Computed values

Compound & Symmetry & System & Theory & Remark & Surface formation energy [J m-2] \\
\hline
RuRh3 & P63/mmc & (0001) surface, 4.3 Å film & DFT-PBEsol & - & 2.51 \\
AlGa$_{2}$Sr$_{2}$(010) surface & No. 12 & 4.6 Å thin film & SOGGA & doubtful: it includes the strain energy of another functional's geometry & 0.78 \\
ZnSnF6 & R-3 & (10-10) surface, 6.0 Å film & BEEF-vdW & doubtful: it includes the strain energy of another functional's geometry & 0.57 \\
Al$_{8}$Mo$_{3}$(100) surface & No. 12 & 13.5 Å thin film & DFT (LDA) & doubtful: it includes the strain energy of another functional's geometry & 2.49 \\